r2SCAN predicts that amorphous Ta36Si14N50 with one added Mo atom (relaxed from the largest voids, mean over sites) (remark: this method missed its lab check; a learned potential made the glass; the electronic state varies in some hops; the glass settled further at some sites; single hops understate the barrier to diffusion) has a single-hop diffusion barrier, easiest hop of 1.54 eV and a solution energy at the saddle point of the lowest-barrier hop, relative to bulk Mo of 2.25 eV.
r2SCAN+rVV10 predicts that tin-doped tetragonal-phase ZrO2 (P42/nmc), doping level 18.8% of cation sites (stress-free, one quasi-random Zr26Sn6O64 cell) (remark: this method missed its lab check) has a tr(ε^S)/3 (static, relative) of 53.8, a smallest principal value of εr^S (static) of 18.6, a middle eigenvalue of the static dielectric tensor at fixed strain of 70.2 and a greatest principal value of the static relative permittivity tensor at zero strain change of 72.6.
optB88-vdW//r2SCAN+rVV10 gives the reaction [C2H5O]* + Mo(PhEt)2 → [C2H5O]Mo(PhEt)* + PhEt (Mo(PhEt)2 = bis(ethylbenzene)molybdenum) at a full inhibitor layer of ethanol (bound by EtOH + OH* → C2H5O* + H2O; 5.4 per nm²), less one molecule per cell, on amorphous Al2O3 film surface with an areal OH density of 7.2/nm² (1.11 nm² cell) (remark: not checked against measurements; from a constrained structure, not a true saddle; one patch of a glass that a learned potential made; the slab has a lower form; the top may be a constrained point on the way into the layer) a transition-state energy relative to the separated reactants of 1.81 eV.
scalar-relativistic PBE0 gives a free pair of neutral silver and indium atoms (lowest electronic state found, classical scattering by the repulsive part of the potential, by centre-of-mass energy) (remark: not checked against measurements) a transport cross-section σtr at E = 100 eV of 5.39 Å², a transport cross-section σtr at E = 300 eV of 3.49 Å², a transport cross-section σtr at E = 1000 eV of 1.94 Å² and a transport cross-section σtr at E = 3000 eV of 1.06 Å².
r2SCAN predicts that a self-supporting film (orientation (110), thickness 1.09 nm) of iridium (Ir) (Fm-3m, no. 225) (8 atomic layers, 300 K, current along [1-10]) (remark: not checked against measurements; a lower magnetic state may have been missed; magnetic here, unlike the bulk, perhaps spuriously; functionals differ widely on its moments) has a ballistic conductance normalised to width of 21.6 G₀/nm, a ballistic conductance normalised to cross-sectional area of 1.54 ×10¹⁵ S/m², a ballistic conductance per area normalized to the bulk value of 0.766, a σ/σ_bulk in the constant relaxation time approximation with τ = τ_bulk of 0.570 and a majority-spin fraction of the ballistic conductance of 55 %.
r2SCAN ΔSCF on r2SCAN+rVV10 geometries gives a Si atom (in C3H9Si; bonded to 3 C, and to N of the surface) of the adsorbed product of the step N-H* + SiMe3(NMe2) → N-SiMe3* + HNMe2 on TiN(111), with a full layer of NH in the places of the next N (coverage 1.08 per nm²) (remark: not checked against measurements; an idealized termination; the product may have lower forms; the hole is probably overscreened in this small cell) a core-level Si 2p3/2 binding-energy shift (relative to Si bonded to N and 3 C in gaseous SiMe3(NMe2), after adding the adsorbate-free surface's work function) of -2.43 eV and a final-state (screening) part of the Si 2p3/2 shift (relative to Si bonded to N and 3 C in gaseous SiMe3(NMe2), after adding the adsorbate-free surface's work function) of -1.91 eV.
r2SCAN predicts that an In atom (with a share of the trapped electrons; neighbours O at 2.20, 2.20, 2.21 and 2.29 Å; nearest metal Zn at 2.64 Å; 1.67 Å from the defect) at an O vacancy (charge 0; the missing O was bonded to 1 In, 1 Ga and 2 Zn; nearest metals In at 1.7 Å, Zn at 1.9 Å, Zn at 2.1 Å, Ga at 2.6 Å and In at 3.3 Å) in non-crystalline InGaZnO4 (remark: a learned potential made the glass) has an increase in s-electron count within the atomic sphere relative to the same atom without the defect of 0.14.
transition-state theory on optB88-vdW//r2SCAN+rVV10 gives the reaction O-H* + Ru(EtCp)2 → O-Ru(EtCp)* + EtCpH (Ru(EtCp)2 = bis(ethylcyclopentadienyl)ruthenium) at a full inhibitor layer of 3-hexyne (bound by hexyne + H* → C6H11*; 2.7 per nm²), less one molecule per cell, on amorphous TiO2 with 4.1 OH per nm² (1.46 nm² cell, gas at 10 Pa) (remark: not checked against measurements; an unconfirmed saddle; one patch of a glass that a learned potential made; with estimated vibrations) an activation energy for reaction out of the adsorbed state from the Arrhenius equation at 250 °C of 2.04 eV, a log10[k(250 °C)/s⁻¹] for the adsorbed precursor state reacting of -6.9, a log10 of the rate constant of the reverse reaction in s⁻¹ at 250 °C of 2.5 and a log10 of the probability of reaction per gas-surface collision at 250 °C of -13.0.